First-principles data

Within PBEsol, a neutral K vacancy in antifluorite K<sub>2</sub>OsBr<sub>6</sub> (36-atom cell, from the pure elements) is found to have a defect formation enthalpy ΔH<sub>f</sub> of 3.58 eV.

A neutral Li vacancy in LiGaSSe in P3m1 (36-atom cell, from the pure elements) was studied in PBE+D3 (remark: doubtful: it includes the strain energy of another functional's geometry), where its defect formation enthalpy ΔH<sub>f</sub> equals 2.62 eV.

Within PBE, a neutral Al vacancy (site 1 of 2) in InGaAl2O6 in #146 (pure-element reservoirs, 40-atom supercell) is found to have a defect formation enthalpy ΔH<sub>f</sub> of 11.78 eV.

Within PBEsol, a neutral H interstitial in PtTe2 in P-3m1 (27-atom cell, Pt-rich) (remark: doubtful: it includes the strain energy of another functional's geometry) is found to have a defect formation enthalpy ΔH<sub>f</sub> of 0.48 eV.